First-principles data

r²SCAN+rVV10 run on Ho-substituted Pbca ZrO₂ (antipolar orthorhombic), Ho/(all cations) = 18.8%, compensating O vacancy site fraction = 4.69%, σ = 0, single SQS configuration, Zr₂₆Ho₆O₆₁ (remark: the antipolar phase is strongly distorted; a more distorted form of the stress-free antipolar phase is lower) finished: volume per cation site = 34.57 Å³
TASK run on Ga_As defect near the Al₂O₃/In₀.₅Ga₀.₅As(001) interface with cation termination, distance into In₀.₅Ga₀.₅As from interface 1 of 8.0 Å, interface 1 being the upper (001) face of In₀.₅Ga₀.₅As with cation termination, against Al₂O₃, neighbours 2 Ga + 2 In (remark: one site in one model; the same calculation in HSE06 missed its lab check) finished: transition level above valence band of In0.5Ga0.5As (0/-1) = 0.36 eV, transition level above valence band of In0.5Ga0.5As (-1/-2) = 0.76 eV
r²SCAN+rVV10 run on Ca-substituted Pbca Hf₀.₇₅Zr₀.₂₅O₂ (antipolar orthorhombic), Ca/(all cations) = 3.12%, compensating O vacancy site fraction = 1.56%, σ = 0, single SQS configuration, Hf₂₃Zr₈CaO₆₃ finished: effective coordination number of Ca = 6.0, mean bond length of Ca = 2.300 Å, effective coordination number of Hf = 6.8, mean bond length of Hf = 2.130 Å, effective coordination number of Zr = 6.7, mean bond length of Zr = 2.146 Å
HSE06 on r²SCAN geometries run on amorphous In-Ga-Zn oxide (In:Ga:Zn = 2:3:1), Ga atom (bonded to 4 O; 2.70 Å from the defect) at an O vacancy (charge 0; the missing O was bonded to 2 In, 1 Ga and 1 Zn; nearest metals Zn at 1.4 Å, In at 1.8 Å, In at 2.3 Å, Ga at 2.7 Å and Ga at 3.8 Å) (remark: such values missed their lab check; a learned potential made the glass) finished: quadrupole coupling C_Q of ⁷¹Ga = 14.6 MHz
LAK on r²SCAN geometries run on amorphous In₂O₃ (a-In₂O₃), O atom (bonded to 4 In at 2.08 to 2.24 Å), defect-free, melt-quenched sample 7 (remark: such values missed their lab check; a learned potential made the glass) finished: quadrupole coupling C_Q of ¹⁷O = 2.44 MHz
ωB97M-V//ωB97X-D3(BJ) run on the gas-phase dissociative ionization e⁻ + CrO2H(NMe2) → CrO2H + NMe2⁺ (rearranged) + 2 e⁻ (remark: not checked against measurements; unsure, as CCSD(T) disagrees; the double hybrid and the other functionals disagree) finished: thermochemical threshold energy at 0 K = 8.83 eV
HSE06 on r²SCAN geometries run on clean amorphous InGaZnO₄ after addition of HBr at 1.7 nm⁻², recoil ejection of Br from the surface, PKA: Br with 1 Br–Ga bond to the surface, depth from topmost atom: 0.52 Å, direction: outward normal, cell: 1.16 nm², temperature: 0 K (remark: not checked against measurements; a learned potential made the glass) finished: frozen-atom removal energy (to take neutral Br far away with every atom frozen) = 3.92 eV
r²SCAN+rVV10 run on Si₀.₅Ge₀.₅(100) with OH on the Si atom and H on the Ge atom of every dimer, alternating sides along the row, gain peak (mostly the O-H stretch of weakly hydrogen-bonded OH bonded to Si) in the infrared difference spectrum (after less before, reacting groups only, field normal to the surface, 20 cm-1 line width) of the step O-H* + HfCl4 → O-HfCl3* + HCl, lateral cell size 1.2 nm² (remark: one random arrangement of the alloy; the product may have lower forms) finished: harmonic wavenumber = 3763 cm-1